Computed values

the reaction Al(C2H5)2* + NiCl2* → Al(C2H5)2Cl* + NiCl* on Al-terminated Ni2Al3(10-11) by rev-vdW-DF2 (remark: the saddle is only one stage's, and another may be higher; DFT didn't follow the whole path) → Ni-Cl distance in the transition state (breaking bond) 2.35 Å, Al-Cl distance in the transition state (forming bond) 3.21 Å, magnitude of the transition state's imaginary frequency (rigid slab) 44 cm-1, zero-point correction to the forward barrier 0.00 eV